Simulation summary

ordered Mg2Ge0.5Si0.5O4 (P3m1), -0.8% uniaxial deformation along [0001]
functional: GLLB-SC
remark: doubtful: the differences between the cells may be largely numerical noise or rounding
electron band mass: 0.51 m_e

CaSnF6 (R-3), on the lattice of CdSnF6
functional: GGA-PBE
electron band mass: 0.79 m_e